Compound & System & Theory & Remark & Result \\
\hline
elementary step cyclo[C(CH$_{2}$CH$_{3}$)CH$_{2}$CH$_{2}$CH$_{2}$CHCH]* → cyclo[C(CH$_{2}$CH$_{3}$)CH$_{2}$CH$_{2}$CHCHCH]* + H* on the Ru(10-15) surface & - & harmonic transition-state theory on RPBE//rev-vdW-DF2 & - & log10 k$_{fwd}$ (s⁻¹) at 200 °C 11.4; log10 k$_{fwd}$ (s⁻¹) at 300 °C 11.8; log10 k$_{fwd}$ (s⁻¹) at 400 °C 12.1; lg(k$_{rev}$/s⁻¹) at 300 °C, site-normalised, unit coverages 7.2 \\
CH$_{2}$C* → CHC* + H* on Rh(111) & - & harmonic transition-state theory on optB88-vdW//rev-vdW-DF2 & the same calculation in rev-vdW-DF2 missed its lab check on barriers & log10 k$_{fwd}$ (s⁻¹) at 200 °C 0.8; log10 k$_{fwd}$ (s⁻¹) at 300 °C 3.0; log10 k$_{fwd}$ (s⁻¹) at 400 °C 4.6; lg(k$_{rev}$/s⁻¹) at 300 °C, site-normalised, unit coverages 5.7 \\
elementary step cyclo[C(CH$_{2}$CH$_{3}$)CH$_{2}$CH$_{2}$CH$_{2}$CH$_{2}$CH$_{2}$]* → cyclo[C(CH$_{2}$CH$_{3}$)CH$_{2}$CH$_{2}$CH$_{2}$CH$_{2}$CH]* + H* on the Mo(111) surface & - & harmonic transition-state theory on optB88-vdW//rev-vdW-DF2 & the same calculation in rev-vdW-DF2 missed its lab check on barriers & log10 k$_{fwd}$ (s⁻¹) at 200 °C 9.7; log10 k$_{fwd}$ (s⁻¹) at 300 °C 10.2; log10 k$_{fwd}$ (s⁻¹) at 400 °C 10.5; lg(k$_{rev}$/s⁻¹) at 300 °C, site-normalised, unit coverages 5.8 \\
the reaction EtCpH* → (EtCp)* + H* on Si-terminated IrSi(011) (axes b < a < c) & EtCpH: 1-ethylcyclopentadiene & harmonic transition-state theory on r2SCAN+rVV10//rev-vdW-DF2 & the same calculation in rev-vdW-DF2 missed its lab check on barriers & log10 k$_{fwd}$ (s⁻¹) at 200 °C 7.0; log10 k$_{fwd}$ (s⁻¹) at 300 °C 8.1; log10 k$_{fwd}$ (s⁻¹) at 400 °C 8.9; lg(k$_{rev}$/s⁻¹) at 300 °C, site-normalised, unit coverages 8.5; log10 of the fraction of gas-phase collisions with the surface that lead to reaction at 300 °C 0.0 \\
C–O bond scission in cyclo[CH(O)CHCHCHCH]* to give C5H5* and O* on Ir(111) & - & harmonic transition-state theory on RPBE//rev-vdW-DF2 & - & log10 k$_{fwd}$ (s⁻¹) at 200 °C 1.2; log10 k$_{fwd}$ (s⁻¹) at 300 °C 3.3; log10 k$_{fwd}$ (s⁻¹) at 400 °C 4.8; lg(k$_{rev}$/s⁻¹) at 300 °C, site-normalised, unit coverages -0.6 \\
reaction Al(CH3)3* → Al(CH3)2* + CH3* on Al/Ni-terminated NiAl(110) precovered with 5.3 CH3 per nm² & periodic surface cell of 0.94 square nanometres & harmonic transition-state theory on rev-vdW-DF2 & this method missed its lab check on clean surfaces' barriers; the saddle has no imaginary mode on a rigid slab; may be too fast, as any rise to the separated fragments isn't counted & log10 k$_{fwd}$ (s⁻¹) at 200 °C 10.6; log10 k$_{fwd}$ (s⁻¹) at 300 °C 10.9; log10 k$_{fwd}$ (s⁻¹) at 400 °C 11.1; log10 of the reactive sticking probability at 300 °C, assuming no blocking by the layer -0.2 \\
the reaction CH3C(O)O* + O* → CH2C(O)O* + OH* on Co(0001) & - & harmonic transition-state theory on optB88-vdW//rev-vdW-DF2 & the same calculation in rev-vdW-DF2 missed its lab check on barriers & 200 °C forward rate constant per site at unit coverages, log10(k/s⁻¹) -2.3; 300 °C forward rate constant per site at unit coverages, log10(k/s⁻¹) 0.1; 400 °C forward rate constant per site at unit coverages, log10(k/s⁻¹) 1.8; lg(k$_{rev}$/s⁻¹) at 300 °C, site-normalised, unit coverages 8.5 \\
CH$_{2}$NH* → CH$_{2}$N* + H* on the Si-terminated TaSi$_{2}$(10-12) surface & - & harmonic transition-state theory on rev-vdW-DF2 & this method missed its lab check on barriers; the surface itself rearranges & log10 k$_{fwd}$ (s⁻¹) at 200 °C 5.4; log10 k$_{fwd}$ (s⁻¹) at 300 °C 6.8; log10 k$_{fwd}$ (s⁻¹) at 400 °C 7.8; lg(k$_{rev}$/s⁻¹) at 300 °C, site-normalised, unit coverages 3.3; log10 of the fraction of gas-phase collisions with the surface that lead to reaction at 300 °C 0.0 \\
the reaction CH2NH* → CH2* + NH* on Si/Ti-terminated C54-TiSi2(131) (axes a < b < c) & - & harmonic transition-state theory on RPBE//rev-vdW-DF2 & - & log10 k$_{fwd}$ (s⁻¹) at 200 °C 2.1; log10 k$_{fwd}$ (s⁻¹) at 300 °C 4.2; log10 k$_{fwd}$ (s⁻¹) at 400 °C 5.7; lg(k$_{rev}$/s⁻¹) at 300 °C, site-normalised, unit coverages -5.4; log10 of the fraction of gas-phase collisions with the surface that lead to reaction at 300 °C -1.5 \\
CH$_{3}$CH$_{2}$CH$_{2}$CH* → CH$_{3}$CH$_{2}$CH$_{2}$C* + H* on the Si-terminated NbSi$_{2}$(10-12) surface & - & harmonic transition-state theory on r2SCAN+rVV10//rev-vdW-DF2 & the same calculation in rev-vdW-DF2 missed its lab check on barriers & log10 k$_{fwd}$ (s⁻¹) at 200 °C 7.9; log10 k$_{fwd}$ (s⁻¹) at 300 °C 8.8; log10 k$_{fwd}$ (s⁻¹) at 400 °C 9.4; lg(k$_{rev}$/s⁻¹) at 300 °C, site-normalised, unit coverages 5.8 \\
MoO$_{2}$I$_{2}$* → MoOI$_{2}$* + O* on the Si-terminated Mo$_{5}$Si$_{3}$(110) surface & - & harmonic transition-state theory on rev-vdW-DF2 & this method missed its lab check on barriers; it probably has a faster way to split & log10 k$_{fwd}$ (s⁻¹) at 200 °C 9.0; log10 k$_{fwd}$ (s⁻¹) at 300 °C 9.6; log10 k$_{fwd}$ (s⁻¹) at 400 °C 10.0; lg(k$_{rev}$/s⁻¹) at 300 °C, site-normalised, unit coverages 0.8; log10 of the fraction of gas-phase collisions with the surface that lead to reaction at 300 °C 0.0 \\
the reaction RuCl2(CO)3* + AlH2* → RuCl(CO)3* + AlH2Cl* on Al-terminated RuAl(100) & - & harmonic transition-state theory on optB88-vdW//rev-vdW-DF2 & the same calculation in rev-vdW-DF2 missed its lab check on barriers; only an estimate, as no saddle converged & 200 °C forward rate constant per site at unit coverages, log10(k/s⁻¹) 5.9; 300 °C forward rate constant per site at unit coverages, log10(k/s⁻¹) 7.1; 400 °C forward rate constant per site at unit coverages, log10(k/s⁻¹) 8.1; lg(k$_{rev}$/s⁻¹) at 300 °C, site-normalised, unit coverages 0.6 \\
*RhH(CO)$_{2}$ + *H → *Rh(CO)$_{2}$ + *H$_{2}$ on the mixed Al/Rh-terminated RhAl(110) surface & - & harmonic transition-state theory on RPBE//rev-vdW-DF2 & - & 200 °C forward rate constant per site at unit coverages, log10(k/s⁻¹) -5.0; 300 °C forward rate constant per site at unit coverages, log10(k/s⁻¹) -1.4; 400 °C forward rate constant per site at unit coverages, log10(k/s⁻¹) 1.0; lg(k$_{rev}$/s⁻¹) at 300 °C, site-normalised, unit coverages 0.0 \\
formation of Al(N(CH$_{3}$)$_{2}$)3* and Cl* from Al(N(CH$_{3}$)$_{2}$)3Cl* on the Al$_{3}$Ti(110) slab terminated by Al atoms & - & harmonic transition-state theory on RPBE//rev-vdW-DF2 & - & log10 k$_{fwd}$ (s⁻¹) at 200 °C 8.1; log10 k$_{fwd}$ (s⁻¹) at 300 °C 9.2; log10 k$_{fwd}$ (s⁻¹) at 400 °C 9.9; lg(k$_{rev}$/s⁻¹) at 300 °C, site-normalised, unit coverages 4.3 \\
Langmuir–Hinshelwood step MoF* + H* → Mo* + HF* on Si-terminated Mo$_{3}$Si(110) & - & harmonic transition-state theory on optB88-vdW//rev-vdW-DF2 & the same calculation in rev-vdW-DF2 missed its lab check on barriers; the saddle is only one stage's, and another may be higher; DFT didn't follow the whole path & 200 °C forward rate constant per site at unit coverages, log10(k/s⁻¹) -2.5; 300 °C forward rate constant per site at unit coverages, log10(k/s⁻¹) 0.2; 400 °C forward rate constant per site at unit coverages, log10(k/s⁻¹) 2.2; lg(k$_{rev}$/s⁻¹) at 300 °C, site-normalised, unit coverages 12.7 \\
reaction Al(CH3CH(CH2)CH3)2(dmap)* → Al(CH3CH(CH2)CH3)(dmap)* + CH3CH(CH2)CH3* on Al-terminated θ-CuAl2(001) & dmap: 1-dimethylamino-2-propoxide & harmonic transition-state theory on optB88-vdW//rev-vdW-DF2 & the same calculation in rev-vdW-DF2 missed its lab check on barriers & log10 k$_{fwd}$ (s⁻¹) at 200 °C 2.6; log10 k$_{fwd}$ (s⁻¹) at 300 °C 4.4; log10 k$_{fwd}$ (s⁻¹) at 400 °C 5.6; lg(k$_{rev}$/s⁻¹) at 300 °C, site-normalised, unit coverages 1.3; log10 of the fraction of gas-phase collisions with the surface that lead to reaction at 300 °C 0.0 \\